vdW-DF-cx run on BiSbSeTe2 (R3m) (remark: doubtful: the gap is so narrow that the bands may be inverted) finished: hole mass (harmonic mean over directions) = 0.233 m_e
r2SCAN run on intermetallic Nb3Ti2Mo2 (R-3m) finished: density of states within about 0.2 eV of the Fermi level = 1.085 states/eV per atom, shear modulus (Hill average) = 52.65 GPa, Young's modulus (Hill average) = 143.4 GPa, elastic constant C11 = 246.5 GPa, elastic constant C12 = 144.8 GPa, elastic constant C13 = 129.3 GPa
MS2 run on indium tungsten oxide In6WO12 (R-3), biaxial ε∥ = +1.5%, (11-20) plane finished: calculated band gap = 2.13 eV
HSE06 run on barium lanthanum tin oxide BaLa2SnO6 (R-3) finished: density = 6.204 g/cm³, mean distance to the nearest neighbour = 2.200 Å, lattice constant a = 6.272 Å, lattice constant c = 14.85 Å, mean distance from the Ba site to its 6 nearest neighbours = 2.645 Å
MACE-MPA-0 (machine-learned potential) run on HgMg2S2Se (P3m1) finished: bulk modulus = 49 GPa
AM05 run on silver ruthenium nickel carbide AgRuNi2C (P4/mmm) finished: volume = 11.6 Å³/atom
r2SCAN run on Ca2ZnNSb (P21/m), biaxial ε∥ = -1%, (100) plane finished: energy relative to the unstrained cell = 1.661 meV/atom, mean in-plane stress, positive in tension = -1.163 GPa
HSE12s run on K3NbO2SeS (Cmm2) finished: calculated band gap = 3.90 eV